DFT results

Within DFT-r2SCAN, KScTe4 in P4/nbm is found to have a bulk modulus B of 31 GPa.

MgTiIrGa in F-43m was studied in MACE-MPA-0+D3(BJ) (machine-learned potential), where its bulk modulus B equals 194 GPa.

Within DFT-PBEsol, RbLiCdSe2 in I-4m2 is found to have a bulk modulus B of 24 GPa.

Hf4NiPtSi6 in Fmm2 was studied in PET-OMat-S (machine-learned potential), where its bulk modulus B equals 157 GPa.

ZrMoN2 in Pnma was studied in PET-MAD-S 1.6 (machine-learned potential), where its bulk modulus B equals 259 GPa.

Ca3Cu7Mg2 in R-3m was studied in DFT-r2SCAN, where its bulk modulus B equals 64 GPa.

Co2ZnGe in P4/mmm was studied in DFT-PBEsol, where its bulk modulus B equals 194 GPa.

Within DFT-PBEsol, Fe3Co in P4/nmm is found to have a bulk modulus B of 204 GPa.

Within PET-MAD-S 1.6 (machine-learned potential), CaRh2Al2 in P4/nmm is found to have a bulk modulus B of 100 GPa.

Ag2GeTe3 in Imm2 was studied in DFT-PBEsol, where its bulk modulus B equals 49 GPa.

Within Stillinger-Weber (force field), Zn4Hg4SeSTe6 in Cm is found to have a bulk modulus B of 50 GPa.

Within PET-OMat-S+D3(BJ) (machine-learned potential), In2Ga3As4Sb in Imm2 is found to have a bulk modulus B of 58 GPa.

Po3Se in Im-3m was studied in PET-MAD-S 1.6 (machine-learned potential), where its bulk modulus B equals 52 GPa.

VZn2Ga in P4/mmm was studied in DFT-HSE06, where its bulk modulus B equals 128 GPa.

Cr3Si-type V3Pt was studied in DFT-PBEsol, where its bulk modulus B equals 240 GPa.

Within SevenNet-0 (machine-learned potential), Zr3TiAu4In8 in I4/mmm is found to have a bulk modulus B of 88 GPa.

Sc3Ru2Ga in P4/mmm was studied in PET-MAD-S 1.6 (machine-learned potential), where its bulk modulus B equals 113 GPa.

Within PET-MAD-S 1.6 (machine-learned potential), Ba4SrAu5 in P4/mmm is found to have a bulk modulus B of 42 GPa.

HfTi5Ga6 in Immm was studied in SevenNet-0 (machine-learned potential), where its bulk modulus B equals 119 GPa.

IrNi6Cu3Ag2 in Immm was studied in PET-OMat-S (machine-learned potential), where its bulk modulus B equals 166 GPa.

Zr3Ir2PdAl3 in P-62m was studied in MACE-MPA-0 (machine-learned potential), where its bulk modulus B equals 160 GPa.

Within DFT-PBEsol, NbW3Mo6 in P2_1/m is found to have a bulk modulus B of 282 GPa.

MgHg2S3 in Cm was studied in DFT-r2SCAN, where its bulk modulus B equals 59 GPa.

Within PET-OMat-S (machine-learned potential), Mn2HfWO8 in Cmmm (remark: not the ground state) is found to have a bulk modulus B of 139 GPa.